Calculated properties

Formula	Space group	Case	Method	Remark	Result
Li5Cl4Br	I4/mmm, tetragonal	under 12 GPa	r2SCAN+rVV10	-	hole mass (harmonic mean over directions) 0.792 m_e
AlBN2	P-3m1	at 1.5 GPa	PBEsol+D3	-	hole mass (harmonic mean over directions) 2.347 m_e
LaYAl2O6	R32	-2% biaxial strain in the (0001) plane	PBE	-	hole mass (harmonic mean over directions) 1.652 m_e; energy relative to the unstrained cell 12.83 meV/atom; mean in-plane stress, positive in tension -9.507 GPa
In2Ga3P5	R3m	-	PBEsol	-	hole mass (harmonic mean over directions) 0.180 m_e
RbTlTe	Pnma	-	PBEsol	-	hole mass (harmonic mean over directions) 1.046 m_e
indium gallium aluminum phosphide InGaAl2P4	Pm, monoclinic	+1.5% uniaxial deformation along [010]	PBEsol	-	hole mass (harmonic mean over directions) 0.350 m_e; energy relative to the unstrained cell 1.681 meV/atom; uniaxial stress, positive in tension 1.687 GPa
GeZrO3	I4/m, tetragonal	under 1.5 GPa	r2SCAN+rVV10	doubtful	hole mass (harmonic mean over directions) 1.335 m_e
SrBiO2F	-	two-dimensional crystal	LAK	-	hole mass (harmonic mean over directions) 0.523 m_e
scandium indium gallium oxide ScInGa2O6	R3, rhombohedral	-	PBE	doubtful	hole mass (harmonic mean over directions) 2.005 m_e
zinc mercury sulfide ZnHgS2	P-4m2, tetragonal	-	PBE+D4	-	hole mass (harmonic mean over directions) 0.173 m_e; shear modulus (Hill average) 21.06 GPa; Young's modulus (Hill average) 57.13 GPa; elastic constant C11 100.3 GPa; elastic constant C12 37.70 GPa
Sr3AsSb	Pm-3m, cubic	-	revTPSS	-	hole mass (harmonic mean over directions) 0.097 m_e
RbAg3O2	P-3m1	-	PBEsol	-	hole mass (harmonic mean over directions) 0.752 m_e
potassium scandium silver oxide KScAg4O4	I-4m2, tetragonal	under 20 GPa	r2SCAN	doubtful	hole mass (harmonic mean over directions) 1.474 m_e
ZrSiC2	P63mc, hexagonal	-	PBE	-	hole mass (harmonic mean over directions) 0.700 m_e
TiGeN2O	Cc	-	r2SCAN	-	hole mass (harmonic mean over directions) 2.073 m_e
barium zirconium lead oxide Ba2ZrPbO6	I4/m, tetragonal	-	LDA	doubtful	hole mass (harmonic mean over directions) 1.831 m_e